Task: estimate the DD-PBE0 on HSE06 geometries result for the (Ca_Ga–H_i) defect complex in monoclinic Ga2O3 (charge +1, spin 1/2, on the Ga site with 6 O at a mean 2.00 Å, about C1 symmetry, nucleus: H with 1 O at 1.00 Å, part of the defect, 4.24 Å from the atom with the most spin).
Answer: ¹H Fermi contact coupling -0.02 MHz, electron–nuclear dipolar coupling A_dip of ¹H (A∥ = A_iso + 2A_dip) 0.89 MHz and Voronoi spin population of the atom 0.000 electrons

Task: estimate the PBEsol on HSE06 geometries result for the (Ti_Al–H_i) defect complex in wurtzite AlN (space group P63mc) (charge +1, spin 1/2, about Cs symmetry, nucleus: H with 1 N at 1.03 Å, part of the defect, 3.16 Å from the atom with the most spin) (remark: this charge is never the stable one).
Answer: ¹H Fermi contact coupling -7.66 MHz, electron–nuclear dipolar coupling A_dip of ¹H (A∥ = A_iso + 2A_dip) 2.18 MHz and Voronoi spin population of the atom 0.010 electrons

Task: estimate the PBEsol on HSE06 geometries result for the (v_O–H_i) defect complex in hexagonal La2O3 (space group P-3m1) (charge -3, spin 1, on the O site with 4 La at a mean 2.39 Å, about C3v symmetry, nucleus: H with 4 La at 2.28 to 2.38 Å, part of the defect, 2.28 Å from the atom with the most spin) (remark: not fully relaxed).
Answer: ¹H Fermi contact coupling -3.03 MHz, electron–nuclear dipolar coupling A_dip of ¹H (A∥ = A_iso + 2A_dip) -0.23 MHz and Voronoi spin population of the atom 0.045 electrons

Task: estimate the PBEsol on HSE06 geometries result for the (Nb_Zr–H_i) defect complex in monoclinic ZrO2 (space group P21/c) (charge -1, spin 1/2, about C1 symmetry, nucleus: H with 1 Nb at 1.77 Å and 1 Zr at 2.25 Å, part of the defect, 1.77 Å from the atom with the most spin).
Answer: ¹H Fermi contact coupling -27.3 MHz, electron–nuclear dipolar coupling A_dip of ¹H (A∥ = A_iso + 2A_dip) 7.33 MHz and Voronoi spin population of the atom 0.001 electrons

Task: estimate the PBEsol on HSE06 geometries result for the (B_Si–H_i) defect complex in zircon-type HfSiO4 (charge -1, spin 1/2, about C1 symmetry, nucleus: H with 1 O at 0.97 Å, part of the defect, 2.1 Å from the atom with the most spin) (remark: this charge is never the stable one).
Answer: ¹H Fermi contact coupling 0.00 MHz, electron–nuclear dipolar coupling A_dip of ¹H (A∥ = A_iso + 2A_dip) 2.20 MHz and Voronoi spin population of the atom 0.004 electrons

Q: What does DD-PBE0 on HSE06 geometries give for the (Ba_Hf–H_i) defect complex in monoclinic HfO2 (space group P21/c) (charge 0, spin 1/2, about C1 symmetry, nucleus: H with 1 O at 0.97 Å, 1 Hf at 2.37 Å and 1 Ba at 2.95 Å, part of the defect, 5.6 Å from the atom with the most spin) (remark: this charge is never the stable one)?
A: The ¹H Fermi contact coupling is 0.01 MHz, the electron–nuclear dipolar coupling A_dip of ¹H (A∥ = A_iso + 2A_dip) is 0.72 MHz and the Voronoi spin population of the atom is 0.000 electrons.

Task: estimate the HSE result for the (B_N–H_i) defect complex in h-BN (space group P63/mmc) (at the measured lattice, charge 0, spin 1/2, about Cs symmetry, nucleus: H with 2 B at 1.24 to 1.38 Å, part of the defect, 1.24 Å from the atom with the most spin).
Answer: ¹H Fermi contact coupling 34.6 MHz, electron–nuclear dipolar coupling A_dip of ¹H (A∥ = A_iso + 2A_dip) -10.1 MHz, Voronoi spin population of the atom 0.079 electrons, net s-electron spin within the atom's projector augmented-wave sphere 0.009 electrons and PAW-sphere p spin population of the atom 0.003 electrons